r2SCAN with the gap of HSE06, with independent particles run on CsCdP (P6₃/mmc, #194), gap: HSE06, wavelength: 2000, height: 310 finished: max. principal RI (λ = 2000 nm) = 3.13